Calculated properties

compound	space group	case	functional	remark	binding energy (positive if they attract) (Ta_Hf(+1) + N_i(+3) → Ta_Hf–N_i(+4)) [eV]	binding energy (positive if they attract) (Ta_Hf(+1) + N_i(+2) → Ta_Hf–N_i(+3)) [eV]	binding energy (positive if they attract) (Ta_Hf(+1) + N_i(+1) → Ta_Hf–N_i(+2)) [eV]	binding energy (positive if they attract) (Ta_Hf(+1) + N_i(-1) → Ta_Hf–N_i(0)) [eV]
monoclinic HfO₂	P2₁/c, No. 14	Ta–N defect pair (Ta(Hf)–Nᵢ)	r²SCAN	Ta_Hf–N_i can rearrange into a lower defect; N_i can rearrange into a lower defect	-0.41	-0.37	-0.18	0.49